First-principles data

At the r2SCAN+U and HSE06 level, BaCo(CO3)F2 (space group P63) shows an effective e33 along the optimum direction of 0.30 C/m2, a maximum longitudinal piezoelectric coefficient d33* of 3.8 pC/N, a largest shear piezoelectric strain coefficient of 3.0 pC/N, an unsigned hydrostatic piezo coefficient dh of 3.6 pC/N, a maximum longitudinal piezoelectric voltage coefficient of 58.6 mV m/N and a max. thickness-mode k² of 1.8 %.

At the r2SCAN+rVV10 and r2SCAN level, orthorhombic tin monoxide (SnO) (space group Pmn2_1, #31) shows an effective e33 along the optimum direction of 0.73 C/m2, a maximum longitudinal piezoelectric coefficient d33* of 65.6 pC/N, a largest shear piezoelectric strain coefficient of 74.6 pC/N, an unsigned hydrostatic piezo coefficient dh of 31.8 pC/N, a maximum longitudinal piezoelectric voltage coefficient of 432 mV m/N and a max. thickness-mode k² of 23.1 %.

At the r2SCAN meta-GGA level, tetragonal B1 Cu2 In1 S4 (space group I-4, #82) shows an effective e33 along the optimum direction of 0.28 C/m2, a maximum longitudinal piezoelectric coefficient d33* of 3.0 pC/N, a largest shear piezoelectric strain coefficient of 5.6 pC/N, an unsigned hydrostatic piezo coefficient dh of 0.0 pC/N, a maximum longitudinal piezoelectric voltage coefficient of 32.0 mV m/N and a max. thickness-mode k² of 0.6 %.

At the r2SCAN+rVV10 and r2SCAN level, hexagonal zinc indium sulfide (ZnIn2S4) (space group P6_3mc, #186) shows an effective e33 along the optimum direction of 1.09 C/m2, a maximum longitudinal piezoelectric coefficient d33* of 18.0 pC/N, a largest shear piezoelectric strain coefficient of 13.7 pC/N, an unsigned hydrostatic piezo coefficient dh of 15.7 pC/N, a maximum longitudinal piezoelectric voltage coefficient of 144 mV m/N and a max. thickness-mode k² of 14.8 %.